1. Sn at the Σ5 (310)/[001] symmetric tilt GB in body-centred cubic W, one solute atom per 0.79 nm²: PBEsol (remark: the same calculation in r2SCAN missed its lab check) segregation energy from a substitutional site in bulk W (negative if bound) (most stable site) -1.02 eV